1. Mn3NSn in #166, +2.4% biaxial strain in the (0001) plane: DFT (PBE) lattice constant a 5.689 Å, lattice constant c 6.984 Å, density 7.571 g/cm³, mean distance to the nearest neighbour 2.179 Å, shortest distance from N to its first shell of neighbours 2.013 Å, longest distance from N to its first shell of neighbours 2.013 Å